Simulation summary

r2SCAN gives CuAl₂AsSe₂ (space group I4̄m2, no. 119) a shear modulus G of 35 GPa and an E-modulus of 90 GPa. r2SCAN gives MgSb₂Te₄ (space group R3̄m, no. 166) an ion-clamped dielectric constant (r²SCAN) of 19.85. r2SCAN predicts that the LaCu₄Ag(010) surface (space group Cmmm, no. 65) has a specific surface energy of 1.07 J m-2. r2SCAN gives Ca₇Sn₁₆NbO₃₂ (space group Cm, no. 8) a ρ of 5.42 g/cm^3, a formation energy with respect to competing phases of 159 meV atom⁻¹ and a cohesive energy E_c of 4.95 eV/atom. r2SCAN gives Rb₂TiO(P₂O₇) (space group Pnma, no. 62) a ρ of 3.07 g/cm^3, a formation energy with respect to competing phases of 33 meV atom⁻¹ and a cohesive energy E_c of 5.40 eV/atom. r2SCAN predicts that Nb₅S₄ (space group I4/m, no. 87) has a ρ of 6.33 g/cm^3, a formation energy with respect to competing phases of 12 meV atom⁻¹, a cohesive energy E_c of 5.91 eV/atom and a Fermi-level density of states of 0.53 per eV per atom. r2SCAN+rVV10 gives CaLa4N4 (space group I4/m) a mean atomic volume of 20.1 A^3/atom. evGW0 from r2SCAN predicts that hawleyite (CdS) has an evGW0 direct band gap of 2.50 eV. Experimentally, it has a band gap of 2.4 eV (sphalerite). r2SCANh predicts that Ga8TaNb7O32 (space group Cm) has a ΔE_f of -2.60 eV/atom. r2SCAN+U gives LuGa₈V₇O₂₄ (space group P3̄m1, no. 164) (remark: the magnetic order is undecided) a net magnetic moment μ of 0.35 Bohr magnetons per atom. r2SCAN+rVV10 gives Ca₂HfF₈ (space group C2/m, no. 12) a ΔE_f of -4.18 eV/atom. the study of a defect (r2SCAN, against HSE06's band edges, with one trapped carrier's self-interaction removed) predicts that an interstitial sodium atom (Naᵢ) in layered perovskite La₂Ti₂O₇ (space group P2₁, no. 4) has a defect formation energy (DFE) with E_F at the center of the band gap, under defect-favoring growth conditions of -0.51 eV and an interstitial incorporation energy of sodium from its elemental phase, with the Fermi level at the centre of the band gap of -1.02 eV.